Calculated properties

Crystal; Space group; System; Theory; Remark; Result; experiment
S1 Se1 Sn1(110); #74; 5.3 Å film; DFT (PBEsol); -; calculated lowest direct bandgap 1.100 eV; -
C5 Si4 Sn1; #160; neutral carbon vacancy (site 4 of 5), 30-atom cell; DFT (PBE); -; "average outward displacement of the defect's nearest neighbors -0.027 angstrom; max. displacement of host atoms 0.203 angstrom"; -
Si3 Sn1(010); #42; 14.4 Å film, hydrogen-capped; DFT (PBEsol); -; "distance between the slab's top and bottom atomic planes, not counting H 13.11 angstrom; minimum pair distance r_min (H atoms omitted) 2.358 angstrom"; -
Mo4 Nb1 Ta2; #42; tungsten at the molybdenum position (site 3 of 4), 25% W; revTPSS; -; electronic density of states near the Fermi level (within about 0.4 eV) 0.631 states/eV per atom; -
WZrS3Se; P3m1; neutral W vacancy, 24-atom cell; GFN1-xTB (tight binding); doubtful: it relaxed to a cell whose proportions differ from the given one's by over 8%; electronic density of states near the Fermi level (within about 0.4 eV) 0.621 states/eV per atom; -
Ag1 Cu2 Sn1(010); #11; 9.0 Å film; DFT (PBE); -; surface energy per unit area 0.69 J/m2; -
NbW2SnS8; P-6m2; P substituting for S (site 2 of 4), 1 in 24; rev-vdW-DF2; -; electronic density of states near the Fermi level (within about 0.4 eV) 0.266 states/eV per atom; -
Ge1 Li4 O6 Si1; #8; -; MACE-MPA-0 (machine-learned potential); -; "G_Hill 46.55 GPa; VRH-averaged elastic modulus E 115.7 GPa; highest Γ-point phonon frequency of the simulation cell 961.6 cm^-1; mixing energy relative to Li2GeO3 and Li2SiO3 in the Cmc21 structure 1.032 meV per atom"; -
Mo1 Se1 Te1; #186; 2D form, 1 layer; vdW-DF-C09; doubtful; ionization potential 4.85 eV; -
Mo1 S1 Te3 W1; #156; scandium at the molybdenum position, 1 in 4; vdW-DF-cx; -; calculated HOMO-LUMO energy gap ΔEHL 0.000 eV; -
Ge2 Mo1 Si2 Ti1(100); #5; 6.3 Å film; DFT (PBEsol); -; surface energy per unit area 1.84 J/m2; -
Cu4Br3Cl; P-43m; -; PBE+SOC; -; "hole conductivity effective mass (directional harmonic mean) 0.491 m₀; G_Hill 11.95 GPa; VRH-averaged elastic modulus E 32.87 GPa; highest Γ-point phonon frequency of the simulation cell 195.0 cm^-1; mixing energy relative to CuCl and CuBr in the F-43m structure 3.108 meV per atom; Poisson's ratio νH in the Hill approximation 0.376"; -
Ca1 Si1; -; (100) thin film, about 11 Å thick, with Y for the outermost Ca; DFT (PBEsol); -; vacuum work function 3.80 eV; -
Ag1 As2 La1 Zn1; #156; lead at the silver position, 1 in 6; DFT (PBEsol); -; "average bond length at the dopant site (4 nearest neighbors) 2.867 angstrom; ΔV_atom/V_atom 2.864 %"; -
Al2 Cu3 Ru3; #166; neutral ruthenium-on-copper antisite (next to 2 Cu and 6 Ru), 32-atom cell, from the pure elements; DFT (PBE); doubtful: it includes the strain energy of another functional's geometry; defect formation enthalpy ΔHf 0.86 eV; -
Hf4ZrN5; I4/m; -; r2SCAN meta-GGA; -; electronic density of states near the Fermi level (within about 0.4 eV) 0.298 states/eV per atom; -
Hg1 Se1 Te2 Zn2; #8; neutral tellurium vacancy (next to 1 Hg and 3 Zn), under +4.5% of biaxial strain in the (10-10) plane (on the ordered crystal's own axes), 24-atom cell; DFT (PBEsol); -; "average outward displacement of the defect's nearest neighbors -0.564 angstrom; max. displacement of host atoms 3.628 angstrom"; -
B1 InP(001); -; 5.5 Å film; DFT (PBE); -; surface energy per unit area 0.36 J/m2; InP (F-43m): surface energy = 0.86 J/m² ((110) face, fracture surface energy)
Ga2Al2P3As; R3m; (11-20) surface, 9.8 Å film; DFT-LDA; -; ionization potential 5.52 eV; -
Hf1 O8 Si2 Zr1; #8; vanadium at the silicon position (site 2 of 2), 12.5% V; r2SCAN meta-GGA; -; "calculated largest eigenvalue gap in the neighborhood of the Fermi level 1.482 eV; calculated HOMO-LUMO energy gap ΔEHL 1.238 eV"; -
Pt2Si3; P63/mmc; -; rev-vdW-DF2; doubtful: it includes the strain energy of another functional's geometry; enthalpy of formation -0.49 eV per atom; -
Mn1 P2 S2 Se4 Sn1; -; 2D form; DFT-LDA; -; ionization potential 5.02 eV; -
Bi4 Se1 Te5; #10; -; PBE+D3(BJ); -; mean spacing of neighbouring layers 10.11 angstrom; -
P1 Ta1; #109; -; DFT (PBE); -; volume per atom 15.9 Å³ per atom; -